Simulation summary

crystal	symmetry	case	theory	remark	result
Al8Mo3	C2/m	randomly placed Al atoms on Mo sites, 6.1 per 100 lattice sites, or 22% of the Mo sites	PBEsol	-	minimum Mo–Mo nearest-neighbor distance 3.24 angstrom; minimum interatomic distance r_min for Mo-Al pairs 2.54 angstrom; minimum Al–Al nearest-neighbor distance 2.56 angstrom
Al5Mo	R-3c	anti-site disordering, long-range order parameter S = -0.01, with 1 fully ordered and 0 fully disordered	PBEsol	a cell changed shape, which a film might not allow	minimum Mo–Mo nearest-neighbor distance 2.54 angstrom; minimum interatomic distance r_min for Mo-Al pairs 2.58 angstrom; minimum Al–Al nearest-neighbor distance 2.60 angstrom
Ta2N	P-3m1	random substitution of tantalum by molybdenum, c = 12.1/100 per lattice site, or 18% relative to Ta sites only	PBEsol	a cell changed shape, which a film might not allow	minimum Mo–Mo nearest-neighbor distance 2.73 angstrom; minimum interatomic distance r_min for Mo-N pairs 2.12 angstrom; minimum interatomic distance r_min for Mo-Ta pairs 2.74 angstrom; minimum N–N nearest-neighbor distance 2.83 angstrom; minimum interatomic distance r_min for N-Ta pairs 2.10 angstrom; minimum Ta–Ta nearest-neighbor distance 2.81 angstrom